DFT results

Crystal, Symmetry, Functional, me* in the ab plane [m_e], Electron effective mass along c [m_e]
VBr2, P-3m1, r²SCAN+U+rVV10, 2.9, 5.9